Within rev-vdW-DF2, CCHCC* on Ru(0001) (remark: this method missed its lab check) is found to have a formation energy with CH4(g) and H2(g) as reference states of 4.79 eV. Within r2SCAN+rVV10, a single Cl2 molecule interacting with a perfect freestanding hexagonal SiO2 bilayer (physisorbed) is found to have a maximum atomic displacement in the sheet of 0.11 angstrom and a total spin moment M_s of 0.00 μ_B. Within r2SCAN-D4//ωB97X-D3(BJ), the gas-phase dissociation MoMeCl5 → MoMeCl4 + Cl (remark: not checked against measurements) is found to have a BDE(0 K) of 1.56 eV. the gas-phase dissociation S(OMe)2⁺ → S(OMe)⁺ + OCH3 was studied in ωB97M-V//ωB97X-D3(BJ) (remark: not checked against measurements), where its 0 K dissociation energy equals 3.47 eV. Within B2GP-PLYP-D3(BJ)//ωB97X-D3(BJ), electron-impact ion-pair formation from gas-phase WCl3(OH) yielding WCl3⁺ and OH⁻ (remark: not checked against measurements; a ground state's spin is unsure) is found to have a thermochemical threshold E_th(0 K) of 10.63 eV. An O atom (bonded to 1 In, 1 Ga and 2 Zn; to 1 In, 1 Ga and 1 Zn without the defect; 3.78 Å from the defect) at an O vacancy (charge +2; the missing O was bonded to 1 Ga and 2 Zn; nearest metals Zn at 1.9 Å, Ga at 2.1 Å, Zn at 2.6 Å, Zn at 2.8 Å and Zn at 3.3 Å) in amorphous InGaZnO4 was studied in r²SCAN (remark: not checked against measurements; a learned potential made the glass; without the cell's charged background, about 0.2 eV higher per unit of positive charge; with the core hole its sign may differ), where its O 1s binding energy shift in the initial-state approximation, relative to the O mean in the pristine film equals 0.29 eV and its ΔE_B(O 1s, initial state) with respect to the same site in the defect-free cell equals 0.48 eV. the elementary step SiH2N(C(CH3)(NCH3))(CH3)* → SiH2* + Me-amd* on the silicon-terminated (111) surface of CoSi2 (Me-amd: N,N'-dimethylacetamidinate) was studied in r2SCAN+rVV10//rev-vdW-DF2 (remark: not checked against measurements), where its ΔE_rxn (species adsorbed separately) equals 0.13 eV. germanium dangling bond with two Ge neighbors and one O neighbor, near the interface between Ge(001) and GeO2 (0.9 Å into the Ge from interface 1, total charge 0, reaction: Ge-H + H′2 → Ge-H′ + HH′) was studied in r2SCAN+rVV10 (remark: one path at one site in one model; an end point may not be fully relaxed; the path dips below its end; not checked against measurements), where its energy of the final state with respect to the neutral passivated site alone and a free H2 molecule equals 0.06 eV. the reaction CCHCHCHCHC* → 2 CHCHC* on Ir(111) was studied in RPBE//rev-vdW-DF2 (remark: not checked against measurements), where its ΔE_rxn (species adsorbed separately) equals 0.53 eV. The initial uptake of SiHCl3 with no inhibitor on pristine p(2×2) Si(100) with tilted dimers versus an amorphous Al2O3 surface with a coverage of 7.2 OH per nm² (precursor partial pressure 10 Pa) was studied in transition-state theory on optB88-vdW//r2SCAN+rVV10 (no better than guessing on published processes) (remark: r2SCAN+rVV10 missed its lab check on sticking probabilities; first steps on ideal surfaces, not a film's selectivity; one patch of a glass that a learned potential made; the slab has a lower form; this approach missed its lab check on selectivity), where its log10 uptake rate ratio (bare Si to Al2O3) at 400 °C equals -2.5, its log10 uptake rate ratio (bare Si to Al2O3) at 500 °C equals -2.5 and its log10 uptake rate ratio (bare Si to Al2O3) at 600 °C equals -2.6. An O self-interstitial adjacent to an O self-interstitial in m-HfO2 (charge +1, spin 1/2, about C1 symmetry, nucleus: O with 1 O at 1.37 Å and 3 Hf at 2.21 to 2.82 Å, part of the defect and with the most spin) was studied in r2SCAN on HSE06 geometries (remark: the sign means little, as η is near 1), where its ¹⁷O quadrupole coupling constant equals 13.4 MHz. Within HSE06, O interstitial in amorphous In-Ga-Zn-O (In:Ga:Zn = 2:1:2) (site hosting a peroxide (O₂²⁻) unit at defect charge 0, one O lying 1.94 and 1.95 Å from two Zn, the other 1.90 Å from Ga and 2.10 Å from Zn, electron chemical potential at the CBM, ½O2 reference state) (remark: a learned potential made the glass; not checked against measurements, and a related check on crystals missed; a single hole may be bound too weakly; one site in one model) is found to have a formation energy of the defect in the -1 charge state of 0.72 eV. the reactant complex of the gas-phase reaction CH3C(O)OH + Si(OH)3(Si(OH)3) → SiH(OH)3 + Si(OH)3(OC(O)(CH3)) (singlet; second reactant: a molecular model of an oxygen vacancy, which is an Si-Si bond; surface modeled: silica) was studied in ωB97X-D3(BJ), where its entropy minus the summed entropies of the isolated reactants, all at 1 bar and 298 K equals -173.0 J/(mol K) and its net Hirshfeld charge on the first reactant moiety equals 0.04 e. Within ωB97M-V//ωB97X-D3(BJ), the gas-phase dissociative electron attachment e⁻ + WCp(CO)(NO) → WCp(CO) + NO⁻ (remark: not checked against measurements; the double hybrid and the other functionals disagree; a ground state's spin is unsure) is found to have a thermochemical threshold E_th(0 K) of 3.48 eV. Within HISS, N_O in amorphous In-Ga oxide (In:Ga = 3:1) (O site, first shell in the undefected cell: 2 Ga at 1.84, 1.98 Å + 2 In at 2.24, 2.43 Å) (remark: a learned potential made the glass; not checked against measurements, and a related check on crystals missed; a single hole may be bound too weakly; one site in one model) is found to have a U_eff of -0.31 eV. Within r2SCAN+rVV10, a single Mo adatom on Cu(100) with Co in a quarter of its top layer (remark: not checked against measurements; functionals disagree on its spin; the added element's arrangement is assumed) is found to have a hopping diffusion barrier E_hop along the lowest-barrier direction of 0.493 eV and an energy barrier for the exchange mechanism with a surface atom of 0.902 eV. Within B2GP-PLYP-D3(BJ)//ωB97X-D3(BJ), the gas-phase dissociation ZnH(NMe2) → Zn(NMe2) + H (remark: not checked against measurements) is found to have a BDE(0 K) of 3.39 eV. Within r²SCAN, Sr-doped monoclinic HfO2 (P21/c) with Sr on 6.25% of cation sites and charge-compensating vacancies on 3.12% of O sites (coherent with the (001) plane of the polar phase at -2% biaxial strain, in its own most stable orientation, one SQS supercell (Hf30Sr2O62)) (remark: not checked against measurements) is found to have an average clamped static dielectric constant of 17.5, a static ε^S_33 in the film frame, long axis along the normal and twofold axis in the plane of 15.5, a one third of the trace of the optical dielectric tensor of 4.48, a lowest principal static dielectric constant at constant strain of 15.0, an intermediate principal static dielectric constant (strain-clamped) of 18.0 and a largest principal static dielectric constant at fixed strain of 19.6. Within r²SCAN, the fcc Cu(111) / hcp Ru(0001) junction (listed from the bottom up, matched at 13:12 surface cells, strained by up to 1.4%, each crystal's close-packed rows turned from the last one's by 16°) (remark: an idealized interface) is found to have a vertical distance between the facing atomic planes of Cu below and Ru above of 2.28 angstrom and a shortest distance from Cu atoms in the lower slab to Ru atoms in the upper slab of 2.46 angstrom. The reaction GaCH3(g) → GaCH3* (adsorption of a growth species) on clean GaN(0001)-2×2 with Ga adatoms (1.05 nm² cell) was studied in HSE06-D3(BJ)//r2SCAN+rVV10 (remark: not checked against measurements), where its energy of adsorption (negative when energetically favourable) equals -2.85 eV. gaseous SiCl(NCO) (name: chloro(isocyanato)silicon) was studied in ωB97X-D3(BJ), where its interatomic distance d(Si-Cl) equals 2.074 angstrom, its interatomic distance d(Si-N) equals 1.728 angstrom and its angle between the Si–Cl and Si–N bonds equals 99 degrees. the Langmuir–Hinshelwood step Ti(CH3)Cl3* + H* → Ti(CH3)Cl2* + HCl* on the Al-terminated (110) face of γ-TiAl was studied in r2SCAN+rVV10//rev-vdW-DF2 (remark: the same calculation in rev-vdW-DF2 missed its lab check; the energy of spin polarization is rev-vdW-DF2's; the slab's lower magnetic state isn't used), where its E_TS − E_IS, with the reactants adsorbed separately as the initial state equals 2.43 eV. a free-standing (111) slab of monoclinic (P21/c) ZrO2 with 5 cation layers (surface peroxide formed by adding 1 O to each face of the 49 Å² cell) was studied in one-shot HSE06 on r2SCAN+rVV10 orbitals and geometries (remark: not checked against measurements; the k-mesh can miss a band edge), where its EA (bulk band edge, mean of both faces) equals 2.87 eV. the gas-phase dissociative ionization e⁻ + AlMe3(NMe3) → AlMe3⁺ + NMe3 + 2 e⁻ was studied in r2SCAN-D4//ωB97X-D3(BJ) (remark: not checked against measurements), where its thermochemical threshold E_th(0 K) equals 9.82 eV.